Relaxed structures from a DFT study of Cr on Si's site at the C core of the Lomer edge dislocation in SiC (F-43m)

They can include metastable forms and reference structures, such as a clean host or a free molecule. Learned potentials proposed many of the starting structures, and made any amorphous part.

The defect in the dipole's cell (C280CrSi279, net moment 2 μB), relaxed in r2SCAN:
560
Lattice="15.3561 -15.482 -1.5404 15.3562 15.482 1.5401 0 0 12.3218" pbc="T T T"
Si 15.314 -13.819 0
C 16.969 -12.724 0
C 13.918 -12.65 0.001
Si 15.75 -9.394 0.001
Si 18.829 -9.442 0
Si 12.738 -9.319 0
Si 9.729 -9.207 0
C 20.432 -8.354 0
C 14.277 -8.264 0
C 17.315 -8.303 0.001
C 8.187 -8.196 0
C 11.27 -8.207 0
Si 6.649 -5.162 0
Si 9.725 -5.162 0
Si 12.734 -5.072 0
Si 15.731 -4.989 0
Si 18.819 -4.949 0
Si 21.963 -4.884 0.002
Si 25.119 -4.882 0.001
C 8.187 -4.177 0
C 5.178 -4.059 0
C 11.196 -4.059 0
C 14.163 -3.906 0
C 17.214 -3.86 0
C 20.337 -3.791 0
C 26.749 -3.795 0.002
C 23.535 -3.702 0.004
Si 7.037 -1.04 0
Si 9.337 -1.04 0
Si 4.177 -0.678 0
Si 12.197 -0.678 0
Si 1.125 -0.582 0
Si 15.249 -0.583 0
Si 18.353 -0.516 0
Si 28.731 -0.514 -0.002
Si 21.546 -0.367 0.001
Si 25.533 -0.368 0.003
C 15.067 -14.905 1.54
Si 14.075 -11.563 1.54
Si 17.124 -11.631 1.54
C 18.76 -10.561 1.54
C 15.666 -10.488 1.54
C 12.678 -10.374 1.54
Si 8.187 -7.184 1.54
Si 11.272 -7.187 1.54
Si 14.287 -7.195 1.54
Si 17.326 -7.191 1.54
Si 20.434 -7.205 1.541
Si 23.543 -7.209 1.541
C 6.641 -6.177 1.54
C 9.734 -6.177 1.54
C 12.777 -6.118 1.54
C 15.787 -6.082 1.54
C 18.867 -6.074 1.54
C 21.986 -6.039 1.541
Si 8.187 -3.175 1.54
Si 5.25 -3.017 1.54
Si 11.124 -3.017 1.54
Si 14.04 -2.822 1.54
Si 17.095 -2.759 1.54
Si 20.255 -2.668 1.54
Si 26.832 -2.668 1.54
Si 23.542 -2.541 1.54
C 6.771 -2.049 1.54
C 9.603 -2.049 1.54
C 3.929 -1.759 1.54
C 12.445 -1.759 1.54
C 15.463 -1.671 1.54
C 18.558 -1.612 1.54
C 28.528 -1.611 1.54
C 21.77 -1.481 1.54
C 25.318 -1.483 1.546
Si 6.234 1.435 1.54
Si 10.14 1.435 1.54
Si 3.048 1.598 1.54
Si 13.327 1.597 1.54
Si 16.416 1.661 1.54
Si 19.437 1.757 1.541
Si 27.65 1.759 1.54
Si 22.254 2.085 1.542
Si 24.833 2.085 1.546
C 8.189 2.409 1.54
C 4.78 2.655 1.54
C 11.595 2.655 1.54
C 14.762 2.757 1.54
C 17.814 2.829 1.54
C 20.7 3.047 1.541
C 26.386 3.048 1.541
C 23.543 3.321 1.541
Si 6.622 5.945 1.541
Si 9.753 5.945 1.54
Si 12.903 6.039 1.54
Si 15.983 6.084 1.54
Si 18.993 6.162 1.54
Si 22.003 6.273 1.54
C 8.187 7.11 1.541
C 11.299 7.128 1.54
C 14.417 7.177 1.54
C 17.454 7.217 1.54
C 20.461 7.273 1.54
Si 18.996 10.409 1.54
Si 12.911 10.532 1.541
Si 15.999 10.494 1.54
C 14.516 11.623 1.54
C 17.567 11.575 1.54
Si 15.314 -13.819 3.081
C 16.969 -12.724 3.081
C 13.918 -12.65 3.08
Si 15.75 -9.394 3.079
Si 18.828 -9.442 3.08
Si 12.738 -9.319 3.08
Si 9.729 -9.208 3.081
C 20.432 -8.354 3.08
C 14.277 -8.264 3.08
C 17.315 -8.303 3.08
C 8.187 -8.196 3.081
C 11.27 -8.207 3.081
Si 6.649 -5.162 3.081
Si 9.725 -5.162 3.081
Si 12.734 -5.072 3.081
Si 15.731 -4.989 3.081
Si 18.82 -4.949 3.081
Si 21.965 -4.882 3.08
Si 25.121 -4.881 3.08
C 8.187 -4.177 3.081
C 5.178 -4.059 3.081
C 11.196 -4.059 3.081
C 14.163 -3.906 3.081
C 17.214 -3.86 3.081
C 20.339 -3.791 3.081
C 26.748 -3.793 3.081
C 23.543 -3.695 3.08
Si 7.037 -1.04 3.081
Si 9.337 -1.04 3.081
Si 4.176 -0.677 3.081
Si 12.197 -0.677 3.081
Si 1.125 -0.583 3.081
Si 15.249 -0.583 3.081
Si 18.354 -0.516 3.081
Si 28.733 -0.515 3.08
Si 21.55 -0.366 3.081
Si 25.54 -0.365 3.08
C 5.897 0.376 3.081
C 10.477 0.377 3.081
C 2.798 0.515 3.081
C 13.576 0.514 3.08
C 16.663 0.575 3.081
C 19.76 0.672 3.081
C 27.327 0.674 3.08
C 22.725 1.067 3.08
C 24.362 1.066 3.081
Si 8.188 3.576 3.081
Si 4.907 3.761 3.081
Si 11.468 3.761 3.081
Si 14.608 3.85 3.081
Si 17.657 3.917 3.081
Si 20.608 4.1 3.081
Si 26.479 4.1 3.08
Si 23.544 4.288 3.081
C 6.597 4.782 3.081
C 9.779 4.782 3.081
C 12.971 4.921 3.081
C 16.067 4.992 3.081
C 19.053 5.107 3.081
C 22.013 5.268 3.081
C 25.074 5.269 3.08
Si 11.296 8.277 3.081
Si 14.406 8.288 3.081
Si 17.444 8.286 3.081
Si 20.459 8.294 3.081
C 9.742 9.445 3.081
C 12.865 9.405 3.081
C 15.943 9.4 3.08
C 18.954 9.362 3.081
Si 14.635 12.724 3.08
Si 17.69 12.66 3.08
C 16.267 13.812 3.08
C 15.068 -14.904 4.622
Si 14.082 -11.557 4.617
Si 17.126 -11.63 4.62
C 18.762 -10.56 4.62
C 15.67 -10.484 4.618
C 12.679 -10.374 4.62
Si 8.187 -7.184 4.621
Si 11.272 -7.187 4.621
Si 14.287 -7.196 4.621
Si 17.326 -7.192 4.62
Si 20.434 -7.205 4.62
Si 23.543 -7.209 4.62
C 6.641 -6.177 4.621
C 9.734 -6.177 4.621
C 12.777 -6.119 4.621
C 15.787 -6.082 4.621
C 18.867 -6.075 4.62
C 21.986 -6.039 4.62
Si 8.187 -3.174 4.621
Si 5.25 -3.017 4.621
Si 11.124 -3.017 4.621
Si 14.04 -2.822 4.621
Si 17.095 -2.759 4.621
Si 20.255 -2.668 4.621
Si 26.832 -2.668 4.621
Si 23.542 -2.541 4.621
C 6.771 -2.049 4.621
C 9.603 -2.049 4.621
C 3.929 -1.759 4.621
C 12.445 -1.759 4.621
C 15.463 -1.671 4.621
C 18.558 -1.612 4.621
C 28.528 -1.611 4.621
C 21.77 -1.481 4.621
C 25.318 -1.483 4.615
Si 6.234 1.435 4.621
Si 10.14 1.435 4.621
Si 3.048 1.598 4.621
Si 13.327 1.597 4.621
Si 16.416 1.661 4.621
Si 19.437 1.757 4.62
Si 27.65 1.759 4.621
Si 22.254 2.085 4.619
Si 24.833 2.085 4.615
C 8.189 2.409 4.621
C 4.78 2.655 4.621
C 11.595 2.655 4.621
C 14.762 2.757 4.621
C 17.814 2.829 4.621
C 20.7 3.047 4.62
C 26.386 3.048 4.62
C 23.544 3.321 4.62
Si 6.622 5.944 4.621
Si 9.753 5.944 4.621
Si 12.903 6.039 4.621
Si 15.984 6.084 4.621
Si 18.993 6.162 4.621
Si 22.003 6.273 4.622
C 8.188 7.109 4.621
C 11.299 7.128 4.621
C 14.418 7.176 4.621
C 17.454 7.217 4.621
C 20.461 7.273 4.622
Si 18.996 10.41 4.621
Si 12.911 10.532 4.621
Si 15.999 10.493 4.621
C 14.516 11.622 4.621
C 17.567 11.575 4.621
C 24.356 1.063 6.15
Si 15.322 -13.815 6.16
C 16.975 -12.722 6.161
C 13.933 -12.636 6.153
Si 15.75 -9.395 6.16
Si 18.829 -9.442 6.161
Si 12.738 -9.32 6.161
Si 9.729 -9.209 6.161
C 20.432 -8.354 6.161
C 14.277 -8.265 6.161
C 17.316 -8.303 6.161
C 8.188 -8.197 6.161
C 11.27 -8.208 6.161
Si 6.649 -5.162 6.161
Si 9.726 -5.162 6.161
Si 12.734 -5.072 6.161
Si 15.731 -4.989 6.161
Si 18.819 -4.949 6.161
Si 21.963 -4.884 6.159
Si 25.119 -4.882 6.16
C 8.187 -4.177 6.161
C 5.178 -4.059 6.161
C 11.196 -4.059 6.161
C 14.163 -3.907 6.161
C 17.214 -3.86 6.161
C 20.337 -3.792 6.161
C 26.749 -3.795 6.159
C 23.535 -3.702 6.157
Si 7.037 -1.04 6.161
Si 9.337 -1.04 6.161
Si 4.177 -0.678 6.161
Si 12.197 -0.677 6.161
Si 1.125 -0.582 6.162
Si 15.249 -0.583 6.161
Si 18.353 -0.516 6.161
Si 28.731 -0.514 6.163
Si 21.546 -0.367 6.16
Si 25.533 -0.368 6.158
C 5.897 0.377 6.161
C 10.477 0.377 6.161
C 2.799 0.515 6.162
C 13.576 0.515 6.161
C 16.663 0.576 6.161
C 19.759 0.672 6.161
C 27.328 0.677 6.163
C 22.722 1.066 6.159
Si 8.188 3.577 6.161
Si 4.909 3.761 6.161
Si 11.468 3.761 6.161
Si 14.607 3.85 6.161
Si 17.657 3.917 6.161
Si 20.608 4.1 6.16
Si 26.48 4.1 6.16
Si 23.547 4.284 6.16
C 6.597 4.782 6.161
C 9.779 4.782 6.161
C 12.971 4.921 6.161
C 16.067 4.992 6.161
C 19.053 5.107 6.161
C 22.015 5.265 6.163
C 25.075 5.269 6.161
Si 11.296 8.277 6.161
Si 14.406 8.288 6.161
Si 17.444 8.286 6.161
Si 20.459 8.294 6.162
C 9.742 9.444 6.161
C 12.865 9.405 6.161
C 15.943 9.4 6.161
C 18.954 9.363 6.161
Si 14.635 12.724 6.162
Si 17.69 12.66 6.161
C 16.267 13.812 6.161
C 15.086 -14.9 7.701
Si 14.082 -11.558 7.701
Si 17.128 -11.629 7.701
C 18.763 -10.559 7.701
C 15.67 -10.485 7.701
C 12.678 -10.376 7.701
Si 8.188 -7.184 7.701
Si 11.272 -7.187 7.701
Si 14.287 -7.196 7.701
Si 17.326 -7.192 7.701
Si 20.434 -7.205 7.701
Si 23.543 -7.209 7.701
C 6.641 -6.177 7.701
C 9.734 -6.177 7.701
C 12.777 -6.119 7.701
C 15.787 -6.082 7.701
C 18.867 -6.075 7.701
C 21.986 -6.038 7.701
Si 8.187 -3.174 7.701
Si 5.25 -3.017 7.701
Si 11.124 -3.017 7.701
Si 14.039 -2.822 7.701
Si 17.094 -2.759 7.701
Si 20.252 -2.667 7.701
Si 26.825 -2.667 7.704
Si 23.535 -2.545 7.697
C 6.771 -2.049 7.701
C 9.603 -2.049 7.701
C 3.93 -1.759 7.701
C 12.444 -1.758 7.701
C 15.463 -1.67 7.701
C 18.556 -1.612 7.701
C 28.525 -1.608 7.704
C 21.764 -1.48 7.701
C 25.282 -1.521 7.66
Si 6.236 1.435 7.701
Si 10.14 1.435 7.701
Si 3.052 1.599 7.701
Si 13.326 1.597 7.701
Si 16.416 1.661 7.701
Si 19.435 1.757 7.7
Si 27.676 1.777 7.698
Si 22.25 2.088 7.694
Si 24.844 2.069 7.684
C 8.189 2.409 7.701
C 4.782 2.656 7.701
C 11.595 2.655 7.701
C 14.762 2.757 7.701
C 17.814 2.829 7.701
C 20.698 3.048 7.7
C 26.389 3.045 7.7
C 23.551 3.311 7.702
Si 6.623 5.945 7.701
Si 9.753 5.945 7.701
Si 12.903 6.039 7.701
Si 15.984 6.084 7.701
Si 18.993 6.162 7.701
Si 22.004 6.272 7.702
C 8.188 7.11 7.701
C 11.299 7.128 7.701
C 14.418 7.177 7.701
C 17.455 7.217 7.701
C 20.462 7.272 7.702
Si 18.996 10.41 7.701
Si 12.911 10.532 7.701
Si 15.999 10.494 7.702
C 14.516 11.623 7.702
C 17.567 11.575 7.701
Si 15.322 -13.815 9.242
C 16.975 -12.722 9.242
C 13.933 -12.636 9.249
Si 15.75 -9.394 9.242
Si 18.829 -9.442 9.242
Si 12.738 -9.32 9.242
Si 9.729 -9.209 9.241
C 20.432 -8.353 9.242
C 14.277 -8.265 9.241
C 17.315 -8.303 9.242
C 8.188 -8.196 9.241
C 11.27 -8.208 9.241
Si 6.649 -5.162 9.241
Si 9.726 -5.162 9.241
Si 12.734 -5.072 9.241
Si 15.73 -4.989 9.241
Si 18.819 -4.949 9.241
Si 21.963 -4.882 9.241
Si 25.117 -4.881 9.241
C 8.187 -4.177 9.242
C 5.178 -4.059 9.242
C 11.196 -4.059 9.241
C 14.163 -3.907 9.241
C 17.213 -3.86 9.241
C 20.337 -3.791 9.241
C 26.745 -3.795 9.241
C 23.536 -3.697 9.241
Si 7.038 -1.04 9.242
Si 9.337 -1.04 9.242
Si 4.181 -0.677 9.242
Si 12.197 -0.677 9.242
Si 1.134 -0.582 9.242
Si 15.247 -0.583 9.241
Si 18.349 -0.516 9.241
Si 28.743 -0.503 9.241
Si 21.532 -0.367 9.241
Cr 25.57 -0.349 9.241
C 5.9 0.377 9.242
C 10.477 0.377 9.242
C 2.805 0.516 9.242
C 13.575 0.515 9.242
C 16.661 0.576 9.241
C 19.754 0.672 9.241
C 27.408 0.741 9.241
C 22.701 1.078 9.241
C 24.291 1.057 9.242
Si 8.188 3.577 9.242
Si 4.909 3.762 9.242
Si 11.468 3.761 9.242
Si 14.607 3.85 9.242
Si 17.657 3.917 9.242
Si 20.608 4.099 9.242
Si 26.479 4.097 9.241
Si 23.548 4.28 9.241
C 6.598 4.783 9.242
C 9.779 4.783 9.242
C 12.971 4.921 9.242
C 16.067 4.992 9.241
C 19.054 5.107 9.241
C 22.017 5.263 9.241
C 25.075 5.266 9.241
Si 11.296 8.278 9.242
Si 14.406 8.289 9.242
Si 17.444 8.286 9.242
Si 20.459 8.294 9.241
C 9.741 9.445 9.241
C 12.864 9.406 9.242
C 15.943 9.399 9.242
C 18.954 9.363 9.242
Si 14.632 12.726 9.242
Si 17.69 12.66 9.241
C 16.267 13.812 9.242
C 15.068 -14.904 10.781
Si 14.082 -11.557 10.786
Si 17.126 -11.63 10.783
C 18.762 -10.56 10.782
C 15.67 -10.484 10.784
C 12.679 -10.374 10.782
Si 8.187 -7.184 10.781
Si 11.272 -7.187 10.781
Si 14.287 -7.196 10.782
Si 17.325 -7.192 10.782
Si 20.434 -7.205 10.782
Si 23.543 -7.209 10.782
C 6.641 -6.177 10.782
C 9.734 -6.177 10.782
C 12.777 -6.119 10.782
C 15.787 -6.082 10.782
C 18.867 -6.075 10.782
C 21.986 -6.038 10.782
Si 8.187 -3.175 10.782
Si 5.25 -3.017 10.782
Si 11.124 -3.017 10.782
Si 14.039 -2.822 10.782
Si 17.094 -2.759 10.782
Si 20.252 -2.667 10.782
Si 26.825 -2.667 10.779
Si 23.535 -2.545 10.786
C 6.771 -2.049 10.782
C 9.603 -2.049 10.782
C 3.93 -1.759 10.782
C 12.444 -1.759 10.782
C 15.463 -1.67 10.782
C 18.556 -1.612 10.782
C 28.525 -1.608 10.779
C 21.765 -1.48 10.782
C 25.282 -1.521 10.823
Si 6.236 1.435 10.782
Si 10.14 1.435 10.782
Si 3.052 1.599 10.782
Si 13.326 1.597 10.782
Si 16.416 1.661 10.782
Si 19.435 1.757 10.783
Si 27.676 1.777 10.785
Si 22.25 2.088 10.788
Si 24.843 2.069 10.799
C 8.189 2.409 10.782
C 4.782 2.656 10.782
C 11.595 2.655 10.782
C 14.762 2.757 10.782
C 17.814 2.829 10.782
C 20.698 3.048 10.783
C 26.388 3.045 10.783
C 23.551 3.311 10.781
Si 6.623 5.945 10.782
Si 9.753 5.945 10.782
Si 12.903 6.039 10.782
Si 15.983 6.084 10.782
Si 18.993 6.162 10.782
Si 22.004 6.272 10.781
C 8.187 7.11 10.782
C 11.299 7.128 10.782
C 14.417 7.177 10.782
C 17.455 7.217 10.782
C 20.462 7.272 10.781
Si 18.996 10.41 10.782
Si 12.909 10.533 10.782
Si 15.998 10.494 10.782
C 14.514 11.622 10.782
C 17.566 11.575 10.782
C 5.897 0.377 12.322
C 10.477 0.377 12.322
C 2.799 0.515 12.322
C 13.576 0.515 12.322
C 16.663 0.576 12.322
C 19.759 0.672 12.322
C 27.328 0.678 12.32
C 22.723 1.067 12.324
C 24.356 1.063 12.333
Si 8.188 3.577 12.322
Si 4.909 3.761 12.322
Si 11.468 3.761 12.322
Si 14.607 3.85 12.322
Si 17.657 3.917 12.322
Si 20.607 4.1 12.323
Si 26.48 4.1 12.323
Si 23.547 4.284 12.322
C 6.597 4.783 12.322
C 9.779 4.783 12.322
C 12.971 4.921 12.322
C 16.067 4.992 12.322
C 19.053 5.107 12.322
C 22.015 5.265 12.32
C 25.075 5.269 12.322
Si 11.296 8.278 12.322
Si 14.406 8.289 12.322
Si 17.444 8.286 12.322
Si 20.459 8.294 12.321
C 9.741 9.445 12.322
C 12.864 9.406 12.322
C 15.943 9.4 12.322
C 18.954 9.363 12.322
Si 14.633 12.726 12.321
Si 17.69 12.66 12.322
C 16.267 13.812 12.322
